compound	case	method	remark	abs. face-to-face vacuum-level offset [eV]
a free-standing (211) film of 5 cation layers cut from antipolar orthorhombic (Pbca) Hf0.5Zr0.5O2	indexed on a 10.0 × 5.2 × 5.1 Å cell, Hf and Zr in alternate planes, with 3 HF taken up on each face per 90 Å² cell	PBEsol on r²SCAN+rVV10 geometries	not checked against measurements; sensitive to the arrangement of H	0.66
(001)-cut slab of alpha-PbO₂-type TiO₂ (Pbcn) with 6 cationic layers and vacuum on both sides	indices based on a 4.5 × 5.5 × 4.9 Å unit cell, 2×1 supercell, coverage of 5 H₂O per 50 Å² on each side	r²SCAN on r²SCAN+rVV10 geometries	not checked against measurements; some molecules are loosely bound and turn easily; sensitive to the arrangement of H	0.01
antipolar o-ZrO₂ (210) film (Pbca, freestanding, 8 cation layers thick)	indexed in a 10.1 × 5.3 × 5.1 Å basis, double-sided H₂O adsorption, 3 per side per 74 Å² cell	r²SCAN on r²SCAN+rVV10 geometries	not checked against measurements; sensitive to the arrangement of H	0.01
a free-standing (100) film of 6 cation layers cut from α-PbO2-type (Pbcn) GeO2	indexed on a 4.3 × 5.3 × 4.8 Å cell, with 1 HF taken up on each face per 25 Å² cell	PBEsol on r²SCAN+rVV10 geometries	not checked against measurements; sensitive to the arrangement of H	0.00
T-phase (P42/nmc) HfO₂ (110) film with 8 layers of metal ions and vacuum on both sides	indices referred to a 3.6 × 3.6 × 5.2 Å cell, in-plane lattice parameters optimized, as-cut areas used, clean surfaces	HSE06 on r²SCAN+rVV10 geometries	not checked against measurements	0.09